copper substituting for a single rhodium atom 0.8 Å beneath the silicon-terminated (011) surface of RhSi in the MnP structure (unit cell with b < a < c) was studied in RPBE on rescaled rev-vdW-DF2 geometries (remark: the same calculation in rev-vdW-DF2 missed its lab check on pure metals), where its Cu_Rh defect formation energy with chemical potentials from solid Cu and solid Rh equals 1.22 eV and its E_seg (vs. equivalent site 3.3 Å deep, negative when this site is preferred) equals -0.25 eV.
the removal of NH2 from gaseous Mg(NH2)2 to leave Mg(NH2) was studied in CCSD(T)//ωB97X-D3(BJ) (remark: not checked against measurements), where its BDE(0 K) equals 3.63 eV.
B on Si's site next to Mg on Si's site in α-quartz SiO2 (P3221) (charge 0, spin 1/2, about C1 symmetry, nucleus: Mg with 4 O at 1.82 to 2.25 Å, part of the defect, 2.12 Å from the atom with the most spin) was studied in hybrid DFT (HSE06) (remark: the isotropic part lacks core polarization), where its ²⁵Mg isotropic hyperfine coupling constant equals 1.78 MHz and its anisotropic ²⁵Mg hyperfine coupling constant b (A∥ = a + 2b) equals -0.25 MHz.
atomic H adsorbed on Si(110), with one H on each top Si atom (coverage of 0.80 nm⁻²) was studied in ωB97M-V//r²SCAN+rVV10 (remark: not checked against measurements; at best metastable, as a reacted form is lower in r2SCAN+rVV10; a bond of the surface opens), where its adsorption energy (negative if bound) equals -0.88 eV and its adsorption energy referenced to half a gas-phase H2 molecule equals 1.48 eV.
hexafluoroacetylacetone (enol) adsorbed on TiN(111), with a full layer of NH in the places of the next N (non-dissociative adsorption, θ = 1.08 nm⁻²) was studied in r²SCAN+rVV10 (remark: an idealized termination; a bond of the surface opens), where its net QTAIM charge of the adsorbate equals -1.16 e and its adsorption-induced work function change equals 2.10 eV.
Within DFT (r2SCAN), Ta_Ga in monoclinic InGaZnO4 (P2/m) (ordered cation distribution, stable (not metastable) configuration for each charge state) (remark: not checked against measurements) is found to have a relaxation volume for q = +2, EF at the VBM of 12.8 Å3, a relaxation volume in charge state +2 with the Fermi level at the conduction band minimum of 19.1 Å3, a rate of change of the formation energy with equibiaxial tensile strain in (001), charge +2, Fermi level at the top of the valence band of 91 meV/% and a dE_f/dε (uniaxial stress ∥ [100], tensile ε > 0, q = +2, EF = E_VBM) of 14 meV/%.
Within B2GP-PLYP-D3(BJ)//ωB97X-D3(BJ), the dissociation of MoH2Cl3 into MoHCl3 and H in the gas phase (remark: not checked against measurements) is found to have a BDE(0 K) of 1.86 eV.
Within DFT (PBEsol), magnesium at the Σ7 (321)[-111] symmetric tilt grain boundary in fcc copper (solute coverage of one atom per 0.96 nm²) (remark: only its sign in r2SCAN was checked against measurements) is found to have a Rice-Wang strengthening energy per solute atom (positive = strengthening, negative = embrittling), solute left at its as-cleaved site of -0.04 eV.
NH adsorbed on hydroxylated monoclinic HfO2(-111) with 2.3 × 10¹⁴ terminal and 2.3 × 10¹⁴ bridging OH per cm² (non-dissociative adsorption, θ = 0.76 nm⁻²) was studied in r²SCAN+rVV10, where its net QTAIM charge of the adsorbate equals -0.38 e, its vacuum-level change caused by the adsorbate equals -0.32 eV and its absolute net spin population of the adsorbate from Hirshfeld analysis equals 0.00 μ_B.
Within transition-state theory on r²SCAN+rVV10, the reaction Hf(NMe2)4 → Hf(NMe2)3* + NMe2* (Hf(NMe2)4 = tetrakis(dimethylamido)hafnium) at a full inhibitor layer of acetic acid (bound by AcOH → C2H3O2* + ½ H2; 7.6 per nm²), less one molecule per cell, on clean (0001) surface of ruthenium (cell footprint 1.57 nm², gas pressure set to 10 Pa) (remark: not checked against measurements; a surface atom is drawn up, over an unknown barrier; from a constrained structure, not a true saddle; with estimated vibrations) is found to have a log10 of the attempt frequency for reaction from the adsorbed state in s⁻¹ at 250 °C of 8.6 and a log10 k_fwd (k_fwd in s⁻¹, adsorbed reactant) at 250 °C of -36.5.
Within r²SCAN on r²SCAN+rVV10 geometries, a vacuum-separated ZrO2 (011) slab containing 8 cation planes and constructed from the non-centrosymmetric orthorhombic structure (space group Pca2_1) (bulk P ∥ c, 1×2 cell, 3 × [F⁻(ads) on the +P face, substitutional F_O on the −P face] per 76 Å² cell) (remark: not checked against measurements; includes the effect of the field from its faces' net charge; it may have no barrier to the lower form; rough, as the bare film leaves this phase; only metastable) is found to have an energy change relative to the clean slab per surface charge pair added, with HF uptake and H2O release (negative if favourable) of -2.043 eV.
decomposition of surface-bound BH2OC(CH3)(CHC(CH3)(O)) to adsorbed acetylacetonate and adsorbed BH2 on molybdenum (321) (acac: acetylacetonate) was studied in optB88-vdW//rev-vdW-DF2 (remark: not checked against measurements), where its ΔEr (each adsorbed species calculated separately) equals -0.83 eV.
CH3Cl(ads) → CH3(ads) + Cl(ads) on the Ni(111) surface was studied in harmonic transition-state theory on RPBE//rev-vdW-DF2, where its log10 of the backward rate constant in site⁻¹ s⁻¹ at 300 °C and unit coverages equals 0.2 and its log10 γ at 300 °C, γ = reaction probability per gas-surface collision equals -7.9.
The reaction Zr* + F* + Hacac(g) → Zr(acac)* + HF(g) at a top Zr atom (originally bonded to 6 F) on (100)-oriented β-ZrF4 surface (in-plane supercell area: 1.54 nm2) was studied in HSE06-D3(BJ)//r²SCAN+rVV10 (remark: not checked against measurements), where its ΔE_rxn for the ligand-uptake step equals -1.10 eV.
Within r²SCAN ΔSCF on r²SCAN+rVV10 geometries, an Al atom (bonded to O and 2 C, and to O of the surface) of intact adsorbed AlMe2(OiPr) on (0001)-oriented α-Al2O3 with its surface hydroxylated to 15.3 bridging OH per nm² (surface coverage 0.73 nm⁻²) (remark: its lab check passed, but had no case like this; its calibration, in a metal, may not carry over) is found to have an Al 2p3/2 core-electron binding energy (CEBE) from the adsorbate-free substrate's vacuum level on a scale anchored to one measured line of 77.22 eV.
Li_i in romarchite (SnO) was studied in r²SCAN+rVV10 with HSE06 band edges + a hydrogenic model with r²SCAN's band mass (remark: an unsure finite-size correction; a lower state may be missing; this method missed its lab check), where its ε(0/+1) − Ev equals 0.26 eV and its Ec − ε(0/+1) equals 0.01 eV.